DFT results

| Formula | Symmetry | System | Theory | Remark | Surface formation energy [J m⁻²] |
|---|---|---|---|---|---|
| (10-11) palmierite-type Ba3Nb2O8 surface | R-3m | - | DFT-r2SCAN | - | 0.61 |
| (2 1 0) LaErIr2 surface | P4/mmm | - | DFT-PBEsol | - | 1.34 |
| LaCuBeSi2S7 | P31 | (01-12) surface | DFT-r2SCAN | may be polar | 0.55 |
| (1 0 1) PbZn8Sn3O16 surface | P2 | - | DFT-r2SCAN | - | 1.22 |